Formula & Symmetry & Case & Method & Remark & Electron effective mass m* [mₑ] \\
\hline
triclinic SnGe₂SiTe₂S₆ & No. 1 & - & r2SCAN & - & 0.84 \\
monoclinic Al₂SrBa₂As₄ & No. 12 & - & r2SCAN & - & 0.32 \\
α-MgCl₂ & - & - & HSE06+D3 & - & 0.38 \\
rhombohedral Al₃GaInSb₅ & No. 160 & - & r2SCAN+SOC & doubtful: the gap is so narrow that the bands may be inverted & 0.06 \\
InSbSSe2 & P3m1 & - & HLE17 & - & 0.21 \\
monoclinic HfTeSe₄ & No. 10 & sheet, 2 layers & r2SCAN+D3(BJ) & - & 0.19 \\
w-AlN & - & - & HSE06 & - & 0.30 \\
K5AuCl4 & C2/m & - & LDA & - & 0.57 \\
trigonal Li₂TeCl₆ & No. 162 & - & r2SCAN+D3(BJ)-ATM & - & 1.12 \\
GeO2 & Ibam & - & PBEsol & - & 0.41 \\